First-principles data

When AgPtMg2 [No. 225] (compare: mixture) is calculated with LDA, the calculated band gap in LDA is 0.00 eV. We ran LDA on Os2IrTe6 [No. 62] (compare: mixture) and found that its calculated band gap in LDA is 0.00 eV.